Calculated properties

Calculations on Mo3Mn2O9F4 [P1] with r²SCAN+U yield a density ρ of 4.15 g/cm³ and an energy relative to the most stable decomposition products of 59 meV per atom.
Calculations on Ti3Na4O8 [F222] with DFT (r2SCAN) yield a density ρ of 3.66 g/cm³, an energy relative to the most stable decomposition products of 92 meV per atom and an E_coh of 5.47 eV atom⁻¹.
With r²SCAN+D4, we obtain for matlockite-type BiOBr a density ρ of 7.97 g/cm³ and an energy relative to the most stable decomposition products of -79 meV per atom. When BiOBr (P4/nmm) is measured, the density is 8.082 g/cm³ (tetragonal, 288 K).
With r²SCAN+U, we obtain for MoVFeO7 [Cc] a density ρ of 2.74 g/cm³ and an energy relative to the most stable decomposition products of 39 meV per atom.
Calculations on Hf2PS2 [P6_3/mmc] with r²SCAN+rVV10 yield a density ρ of 7.21 g/cm³, an E_coh of 6.22 eV atom⁻¹ and a DOS at the Fermi level of 0.356 per eV per atom.
With DFT (r2SCAN), we obtain for Bi2Nb [C2/m] a density ρ of 11.11 g/cm³, an E_coh of 3.63 eV atom⁻¹ and a DOS at the Fermi level of 0.18 per eV per atom.
Calculations on Rb3Yb2H7 [I4/mmm] with DFT-PBE yield a density ρ of 4.18 g/cm³, an energy relative to the most stable decomposition products of 64 meV per atom and an E_coh of 2.11 eV atom⁻¹.
Calculations on CrFeP4 [P2/m] with DFT (r2SCAN) yield a density ρ of 4.68 g/cm³, an energy relative to the most stable decomposition products of 65 meV per atom and an E_coh of 4.00 eV atom⁻¹.